Computed values

According to r2SCAN+rVV10, BaCa2P2 in P-3m1 has a largest principal value of the r2SCAN BTE lattice thermal conductivity tensor at 300 K of 4.54 W/(m K) and a phonon thermal conductivity at 50 nm grain size normalized to the bulk value (r2SCAN with dispersion, 300 K) of 54 %.

According to DFT-r2SCAN, Cu2SiTe2Se in Cmc21 has a largest principal value of the r2SCAN BTE lattice thermal conductivity tensor at 300 K of 5.17 W/(m K).

At the DFT-r2SCAN level, LuAgMg4S6 in Fddd (temperature: 300) shows a largest principal value of the r2SCAN BTE lattice thermal conductivity tensor at 300 K of 1.72 W/(m K), a r2SCAN-BTE orientationally averaged lattice thermal conductivity at 300 K in the isotopically pure limit of 1.66 W/(m K), a four-phonon scattering fraction for heat-carrying modes at 300 K from the Boltzmann transport equation with r2SCAN of 17.0 %, a r2SCAN BTE mean free path Λ_50 at 50% thermal conductivity accumulation at 300 K of 34.7 nm, a lattice thermal conductivity along the a axis at 300 K from the Boltzmann transport equation with r2SCAN of 1.72 W/(m K) and a BTE-calculated b-direction phonon thermal conductivity κ_ph at 300 K in r2SCAN of 1.56 W/(m K).

According to DFT-r2SCAN, AgCuSiTe3 in Cc (temperature: 300) has a largest principal value of the r2SCAN BTE lattice thermal conductivity tensor at 300 K of 1.72 W/(m K), a r2SCAN-BTE orientationally averaged lattice thermal conductivity at 300 K in the isotopically pure limit of 1.68 W/(m K), a four-phonon scattering fraction for heat-carrying modes at 300 K from the Boltzmann transport equation with r2SCAN of 18.2 %, a r2SCAN BTE mean free path Λ_50 at 50% thermal conductivity accumulation at 300 K of 104.2 nm, a lattice thermal conductivity along the a axis at 300 K from the Boltzmann transport equation with r2SCAN of 1.72 W/(m K) and a BTE-calculated b-direction phonon thermal conductivity κ_ph at 300 K in r2SCAN of 1.57 W/(m K).

At the DFT-r2SCAN level, Be6SiO8 in Pmn21 (temperature: 300) shows a largest principal value of the r2SCAN BTE lattice thermal conductivity tensor at 300 K of 120.11 W/(m K), a r2SCAN-BTE orientationally averaged lattice thermal conductivity at 300 K in the isotopically pure limit of 89.93 W/(m K), a four-phonon scattering fraction for heat-carrying modes at 300 K from the Boltzmann transport equation with r2SCAN of 2.0 %, a r2SCAN BTE mean free path Λ_50 at 50% thermal conductivity accumulation at 300 K of 155.5 nm, a lattice thermal conductivity along the a axis at 300 K from the Boltzmann transport equation with r2SCAN of 79.41 W/(m K) and a BTE-calculated b-direction phonon thermal conductivity κ_ph at 300 K in r2SCAN of 66.10 W/(m K).

At the DFT-r2SCAN level, ScAsO4 in Cmmm (temperature: 300) shows a largest principal value of the r2SCAN BTE lattice thermal conductivity tensor at 300 K of 31.61 W/(m K), a r2SCAN-BTE orientationally averaged lattice thermal conductivity at 300 K in the isotopically pure limit of 21.96 W/(m K), a four-phonon scattering fraction for heat-carrying modes at 300 K from the Boltzmann transport equation with r2SCAN of 5.6 %, a r2SCAN BTE mean free path Λ_50 at 50% thermal conductivity accumulation at 300 K of 33.5 nm, a lattice thermal conductivity along the a axis at 300 K from the Boltzmann transport equation with r2SCAN of 12.42 W/(m K) and a BTE-calculated b-direction phonon thermal conductivity κ_ph at 300 K in r2SCAN of 21.79 W/(m K).

At the r2SCAN+rVV10 level, Cd2GeTe4 in I-4 (temperature: 300) shows a largest principal value of the r2SCAN BTE lattice thermal conductivity tensor at 300 K of 3.17 W/(m K), a r2SCAN-BTE orientationally averaged lattice thermal conductivity at 300 K in the isotopically pure limit of 2.73 W/(m K), a four-phonon scattering fraction for heat-carrying modes at 300 K from the Boltzmann transport equation with r2SCAN of 12.5 %, a r2SCAN BTE mean free path Λ_50 at 50% thermal conductivity accumulation at 300 K of 46.1 nm, a lattice thermal conductivity along the a axis at 300 K from the Boltzmann transport equation with r2SCAN of 3.17 W/(m K) and a BTE-calculated b-direction phonon thermal conductivity κ_ph at 300 K in r2SCAN of 3.17 W/(m K).

At the r2SCAN+rVV10 level, ordered In0.5Ga0.5S in Pnma (temperature: 300) shows a largest principal value of the r2SCAN BTE lattice thermal conductivity tensor at 300 K of 12.54 W/(m K), a r2SCAN-BTE orientationally averaged lattice thermal conductivity at 300 K in the isotopically pure limit of 6.84 W/(m K), a four-phonon scattering fraction for heat-carrying modes at 300 K from the Boltzmann transport equation with r2SCAN of 6.0 %, a r2SCAN BTE mean free path Λ_50 at 50% thermal conductivity accumulation at 300 K of 58.2 nm, a lattice thermal conductivity along the a axis at 300 K from the Boltzmann transport equation with r2SCAN of 2.82 W/(m K) and a BTE-calculated b-direction phonon thermal conductivity κ_ph at 300 K in r2SCAN of 12.54 W/(m K).

At the r2SCAN+rVV10 level, PbZnTe2 in R3m (temperature: 300) shows a largest principal value of the r2SCAN BTE lattice thermal conductivity tensor at 300 K of 2.07 W/(m K), a r2SCAN-BTE orientationally averaged lattice thermal conductivity at 300 K in the isotopically pure limit of 1.79 W/(m K), a four-phonon scattering fraction for heat-carrying modes at 300 K from the Boltzmann transport equation with r2SCAN of 14.2 %, a r2SCAN BTE mean free path Λ_50 at 50% thermal conductivity accumulation at 300 K of 20.1 nm, a lattice thermal conductivity along the a axis at 300 K from the Boltzmann transport equation with r2SCAN of 2.07 W/(m K) and a BTE-calculated b-direction phonon thermal conductivity κ_ph at 300 K in r2SCAN of 2.07 W/(m K).

At the DFT-r2SCAN level, Cs4TiSiAs4 in I222 (temperature: 300) shows a largest principal value of the r2SCAN BTE lattice thermal conductivity tensor at 300 K of 1.32 W/(m K), a r2SCAN-BTE orientationally averaged lattice thermal conductivity at 300 K in the isotopically pure limit of 0.65 W/(m K), a four-phonon scattering fraction for heat-carrying modes at 300 K from the Boltzmann transport equation with r2SCAN of 10.9 %, a r2SCAN BTE mean free path Λ_50 at 50% thermal conductivity accumulation at 300 K of 5.1 nm, a lattice thermal conductivity along the a axis at 300 K from the Boltzmann transport equation with r2SCAN of 0.35 W/(m K) and a BTE-calculated b-direction phonon thermal conductivity κ_ph at 300 K in r2SCAN of 0.25 W/(m K).

At the r2SCAN+rVV10 level, LiAg3Si2O6 in C2/m shows a largest principal value of the r2SCAN BTE lattice thermal conductivity tensor at 300 K of 40.48 W/(m K).

At the DFT-r2SCAN level, Cu2CdSiTeSe3 in Cm shows a largest principal value of the r2SCAN BTE lattice thermal conductivity tensor at 300 K of 3.40 W/(m K), a r2SCAN-BTE orientationally averaged lattice thermal conductivity at 300 K in the isotopically pure limit of 3.23 W/(m K), a four-phonon scattering fraction for heat-carrying modes at 300 K from the Boltzmann transport equation with r2SCAN of 15.0 %, a r2SCAN BTE mean free path Λ_50 at 50% thermal conductivity accumulation at 300 K of 142.0 nm, a lattice thermal conductivity along the a axis at 300 K from the Boltzmann transport equation with r2SCAN of 3.27 W/(m K) and a BTE-calculated b-direction phonon thermal conductivity κ_ph at 300 K in r2SCAN of 3.40 W/(m K).

At the DFT-r2SCAN level, Na4MoO5 in P21/c (temperature: 300) shows a largest principal value of the r2SCAN BTE lattice thermal conductivity tensor at 300 K of 2.41 W/(m K), a r2SCAN-BTE orientationally averaged lattice thermal conductivity at 300 K in the isotopically pure limit of 2.16 W/(m K), a four-phonon scattering fraction for heat-carrying modes at 300 K from the Boltzmann transport equation with r2SCAN of 10.8 %, a r2SCAN BTE mean free path Λ_50 at 50% thermal conductivity accumulation at 300 K of 25.9 nm, a lattice thermal conductivity along the a axis at 300 K from the Boltzmann transport equation with r2SCAN of 1.74 W/(m K) and a BTE-calculated b-direction phonon thermal conductivity κ_ph at 300 K in r2SCAN of 2.37 W/(m K).

At the r2SCAN+rVV10 level, Rb5SnP3 in P21/c (temperature: 300) shows a largest principal value of the r2SCAN BTE lattice thermal conductivity tensor at 300 K of 0.39 W/(m K), a r2SCAN-BTE orientationally averaged lattice thermal conductivity at 300 K in the isotopically pure limit of 0.36 W/(m K), a four-phonon scattering fraction for heat-carrying modes at 300 K from the Boltzmann transport equation with r2SCAN of 13.5 %, a r2SCAN BTE mean free path Λ_50 at 50% thermal conductivity accumulation at 300 K of 7.1 nm, a lattice thermal conductivity along the a axis at 300 K from the Boltzmann transport equation with r2SCAN of 0.36 W/(m K) and a BTE-calculated b-direction phonon thermal conductivity κ_ph at 300 K in r2SCAN of 0.32 W/(m K).

According to DFT-r2SCAN, stannite Cu2ZnSiTe4 in I-42m (temperature: 300) has a largest principal value of the r2SCAN BTE lattice thermal conductivity tensor at 300 K of 9.24 W/(m K), a r2SCAN-BTE orientationally averaged lattice thermal conductivity at 300 K in the isotopically pure limit of 8.83 W/(m K), a four-phonon scattering fraction for heat-carrying modes at 300 K from the Boltzmann transport equation with r2SCAN of 15.3 %, a r2SCAN BTE mean free path Λ_50 at 50% thermal conductivity accumulation at 300 K of 140.3 nm, a lattice thermal conductivity along the a axis at 300 K from the Boltzmann transport equation with r2SCAN of 9.24 W/(m K) and a BTE-calculated b-direction phonon thermal conductivity κ_ph at 300 K in r2SCAN of 9.24 W/(m K).

At the DFT-r2SCAN level, AlNbO3 in P-6m2 (temperature: 300) shows a largest principal value of the r2SCAN BTE lattice thermal conductivity tensor at 300 K of 56.24 W/(m K), a r2SCAN-BTE orientationally averaged lattice thermal conductivity at 300 K in the isotopically pure limit of 45.56 W/(m K), a four-phonon scattering fraction for heat-carrying modes at 300 K from the Boltzmann transport equation with r2SCAN of 3.8 %, a r2SCAN BTE mean free path Λ_50 at 50% thermal conductivity accumulation at 300 K of 60.0 nm, a lattice thermal conductivity along the a axis at 300 K from the Boltzmann transport equation with r2SCAN of 56.24 W/(m K) and a BTE-calculated b-direction phonon thermal conductivity κ_ph at 300 K in r2SCAN of 56.24 W/(m K).